DFT results

Formula; Functional; Minimum adsorbate–surface C–Ni distance [Å]; Maximum C–H bond distance in the adsorbate [Å]; d(C–C) in the adsorbate [Å]
C2H4 on Ni(111); rev-vdW-DF2; 1.97; 1.12; 1.44